First-principles data

GeSiN₂O [P2₁, No. 4] | PBEsol (remark: doubtful) | longest O bond length in the first coordination shell 1.779 Å
Hf₂ZrTiO₈ [Pm, No. 6], -2.4% biaxial strain parallel to (001) | PBEsol | longest O bond length in the first coordination shell 2.420 Å | lattice strain Δd/d_0 of the (001) planes 2.112 %
CuMnO₂ [P-1, No. 2], 3 GPa | r²SCAN | longest O bond length in the first coordination shell 1.932 Å | (V − V_0)/V_0 -2.483 %
ordered Hf₀.₅Ti₀.₅O₂ [P2₁2₁2, No. 18], -2% biaxial strain parallel to (001) | PBE | longest O bond length in the first coordination shell 2.193 Å | lattice strain Δd/d_0 of the (001) planes 2.130 %
SnGeSi2O8 [Pmmm], +2.4% uniaxial strain along [010] | PBEsol | longest O bond length in the first coordination shell 2.237 Å | avg. transverse strain ε_T -0.176 %
ferroelectric orthorhombic HfO₂ | PBEsol | longest O bond length in the first coordination shell 2.228 Å
double perovskite Ca₂FeMoO₆, +3% biaxial strain parallel to (010) | PBEsol (remark: doubtful) | longest O bond length in the first coordination shell 1.972 Å | lattice strain Δd/d_0 of the (010) planes -3.010 %
Na₂PtO₂ [Immm, No. 71], +1% [001] uniaxial strain | PBE | longest O bond length in the first coordination shell 2.070 Å | avg. transverse strain ε_T -0.210 %
Ba4Ti2PtO10 [Cmce] | PBEsol | longest O bond length in the first coordination shell 2.043 Å
SnSi₂O₆ [C2, No. 5], -0.75% biaxial strain parallel to (001) | PBEsol | longest O bond length in the first coordination shell 1.648 Å | lattice strain Δd/d_0 of the (001) planes 0.315 %
ordered Al₁.₅Ga₀.₅O₃ [Cm, No. 8], +1.5% biaxial strain parallel to (010) | PBE | longest O bond length in the first coordination shell 2.091 Å | lattice strain Δd/d_0 of the (010) planes -0.699 %
wolframite-type MgWO₄ [P2/c, No. 13], -3% biaxial strain parallel to (010) | r²SCAN | longest O bond length in the first coordination shell 2.134 Å | lattice strain Δd/d_0 of the (010) planes 2.763 %
In₂GeSiO₇ [Cm, No. 8], +1.6% biaxial strain parallel to (001) | PBEsol | longest O bond length in the first coordination shell 1.760 Å | lattice strain Δd/d_0 of the (001) planes -1.667 %
Sn₇ZnO₈ [Pmm2, No. 25] | r2SCAN+D3(BJ) | longest O bond length in the first coordination shell 2.244 Å
InGa₂AlO₆ [Cm, No. 8], +3% [010] uniaxial strain | PBEsol | longest O bond length in the first coordination shell 2.211 Å | avg. transverse strain ε_T -0.816 %
WTiO₄ [Pmn2₁, No. 31] | r²SCAN | longest O bond length in the first coordination shell 2.073 Å